Computed values

| Crystal | Case | Method | Remark | Result |
|---|---|---|---|---|
| InGaZnO4 (space group R3m) doped with 3.1×10²¹ cm⁻³ Nb on 25% of the In sites | crystal with Ga and Zn in separate layers, periodic array of neutral dopants, at the undoped r2SCAN lattice, site symmetry 3m, no spin-orbit coupling | DFT (r2SCAN) | not checked against measurements; another form is close in energy, and other methods may prefer it; dopant states pin the Fermi level, so the carrier count is an estimate | height of the Fermi level above the conduction band bottom for rigid-band doping of the pure crystal to the same free-electron density 1.302 eV; DOS at the Fermi level in the rigid-band approximation (undoped host, same electron density) 2e+21 per eV per cm³ |
| Sn-doped In2O3 (Ia-3, 4.8×10²⁰ cm⁻³, 1.56% of In sites substituted) | ordered array of neutral impurities, 6 nearest-neighbor O, pure host's r2SCAN lattice, local symmetry -3, spin-orbit coupling neglected | LAK on r2SCAN geometries | not checked against measurements; another form is close in energy, and other methods may prefer it | height of the Fermi level above the conduction band bottom for rigid-band doping of the pure crystal to the same free-electron density 0.813 eV; DOS at the Fermi level in the rigid-band approximation (undoped host, same electron density) 1.1e+21 per eV per cm³ |
| 3C-SiC:Bi (F-43m, [Bi] = 1.5×10²¹ cm⁻³, 3.12% of C sites) | periodic dopants in charge state q = 0, undoped lattice parameters from r2SCAN, w/o SOC | DFT (r2SCAN) | not checked against measurements | EF − EC (undoped host with the same number of electrons in jellium) 0.644 eV |
| tellurium-doped InAs (F-43m) with a dopant concentration of 5.6×10²⁰ atoms/cm³ (3.12% of the arsenic replaced) | neutral dopants in a periodic supercell, lattice constants fixed at the undoped r2SCAN+rVV10 values, without SOC | TASK on r2SCAN geometries | not checked against measurements | height of the Fermi level above the conduction band bottom for rigid-band doping of the pure crystal to the same free-electron density 1.256 eV; DOS at the Fermi level in the rigid-band approximation (undoped host, same electron density) 3.1e+21 per eV per cm³ |
| heavily As-doped 4H-SiC (P6_3mc) with 2.08% substitution on the C sublattice (1.0×10²¹ cm⁻³) | periodically repeated neutral dopants, h site coordinated by 4 Si, r2SCAN lattice constants of the pristine host, site symmetry 3m, no SOC | DFT (r2SCAN) | not checked against measurements; another form is close in energy, and other methods may prefer it | height of the Fermi level above the conduction band bottom for rigid-band doping of the pure crystal to the same free-electron density 0.331 eV; DOS at the Fermi level in the rigid-band approximation (undoped host, same electron density) 6.6e+21 per eV per cm³ |
| Ti-doped In2O3 (Ia-3, 9.5×10²⁰ cm⁻³, 3.12% of In sites substituted) | ordered array of neutral impurities, 6 nearest-neighbor O, pure host's r2SCAN lattice, local symmetry 2, spin-orbit coupling neglected | TASK on r2SCAN geometries | not checked against measurements; another form is close in energy, and other methods may prefer it | penetration of the Fermi level into the conduction band 1.066 eV |
| Sb-doped In2O3 (Ia-3, 9.5×10²⁰ cm⁻³, 3.12% of In sites substituted) | ordered array of neutral impurities, 6 nearest-neighbor O, pure host's r2SCAN lattice, local symmetry -3, spin-orbit coupling neglected | LAK on r2SCAN geometries | not checked against measurements; another form is close in energy, and other methods may prefer it | EF − EC (undoped host with the same number of electrons in jellium) 1.660 eV |
| β-Ga2O3 (C2/m) with Sn on 2.5% of the Ga sites (9.5×10²⁰ cm⁻³) | periodic array of neutral dopants, site beside 6 O, at the undoped r2SCAN lattice, no spin-orbit coupling | DFT (r2SCAN) | not checked against measurements | height of the Fermi level above the conduction band bottom for rigid-band doping of the pure crystal to the same free-electron density 1.043 eV; DOS at the Fermi level in the rigid-band approximation (undoped host, same electron density) 1.7e+21 per eV per cm³ |
| rhombohedral (R3m) InGaZnO4 in which 6.25% of the Zn is replaced by Zr ([Zr] = 7.7×10²⁰ cm⁻³) | crystalline, separate Ga and Zn layers, periodic dopants (q = 0), undoped r2SCAN cell, w/o SOC | DFT (r2SCAN) | not checked against measurements | EF − EC (undoped host with the same number of electrons in jellium) 1.423 eV |
| 3C-SiC (F-43m) at a substitutional Sb doping level of 7.6×10²⁰/cm³ (1.56% of Si sites) | periodic dopants in charge state q = 0, undoped lattice parameters from r2SCAN, w/o SOC | HSE06 on r2SCAN geometries | not checked against measurements | penetration of the Fermi level into the conduction band 0.431 eV |
| ZnO:In (P6₃mc) with [In] = 5.9×10²⁰ cm⁻³ (1.39% of Zn sites) | periodic dopants in charge state q = 0, undoped lattice parameters from r2SCAN, w/o SOC | TASK on r2SCAN geometries | not checked against measurements | penetration of the Fermi level into the conduction band 0.769 eV |
| heavily As-doped 4H-SiC (P6_3mc) with 6.25% substitution on the Si sublattice (3.0×10²¹ cm⁻³) | neutral dopant in a periodic supercell, quasi-cubic site with 4 C neighbors, undoped r2SCAN lattice parameters, 3m site symmetry, without SOC | DFT (r2SCAN) | not checked against measurements; another form is close in energy, and other methods may prefer it | height of the Fermi level above the conduction band bottom for rigid-band doping of the pure crystal to the same free-electron density 0.545 eV; DOS at the Fermi level in the rigid-band approximation (undoped host, same electron density) 1.1e+22 per eV per cm³ |